Calculated properties

compound	system	functional	remark	result
the reaction CCHCC* → CHC* + C2* on Ru(10-15)	-	RPBE//rev-vdW-DF2	not checked against measurements	ΔEr (each adsorbed species calculated separately) -0.92 eV
clean Mo(110) surface	reaction SiH2(NEt2)2 → SiH(NEt2)2* + H* (SiH2(NEt2)2 = bis(diethylamino)silane), slab cell with a surface area of 1.12 nm²	rev-vdW-DF2//r2SCAN+rVV10	not checked against measurements	adsorbed-product state energy with respect to the isolated reactants -3.36 eV